{"compound": "Cs3RbAl4Cl16", "space_group": "Pmn21", "method": "r²SCAN", "magnetic moment [μB/atom]": 0.00}
{"compound": "A-type Pr2O3", "space_group": "P-3m1", "method": "HSE", "remark": "4f levels left out", "computed band gap [eV]": 5.19, "lab value": "band gap 3.8 eV (hexagonal)"}
{"compound": "Ti2N2BrF", "space_group": "P-1", "method": "r2SCAN+rVV10", "magnetic moment [μB/atom]": 0.00}
{"compound": "InNb3O6", "space_group": "Immm", "method": "r²SCAN", "volume [Å³/atom]": 12.6}
{"compound": "Au3Zn4", "space_group": "No. 220", "method": "GGA-PBE", "volume [Å³/atom]": 17.2}
{"compound": "CaLu2O5Sr", "space_group": "No. 63", "method": "r²SCAN", "volume [Å³/atom]": 14.1}
{"compound": "HK2NbO4", "space_group": "No. 8", "method": "HSE", "computed least direct gap [eV]": 3.82}
{"compound": "AuCOCl", "space_group": "Cmcm", "method": "HSE", "computed band gap [eV]": 3.25}
{"compound": "CuSbYb", "space_group": "No. 194", "system": "no spin", "method": "r²SCAN", "volume [Å³/atom]": 22.3}
{"compound": "Gd5NiPb3", "space_group": "P63/mcm", "method": "r²SCAN", "largest atomic moment [μB]": 7.38, "magnetisation [T]": 0.00, "size of the spin polarisation at Fermi level [%]": 0.0, "lead of parallel spins over the best other order [meV per magnetic atom]": -9}
{"compound": "antiferroelectric potassium cyanide", "method": "r²SCAN", "density [g/cm³]": 1.60, "energy above competing phases [meV/atom]": 121, "cohesive energy [eV/atom]": 4.79, "lab value": "KCN (cubic, Fm-3m): density 1.52 g/cm³"}
{"compound": "F6INa", "space_group": "No. 148", "method": "HSE", "formation energy [eV/atom]": -1.86}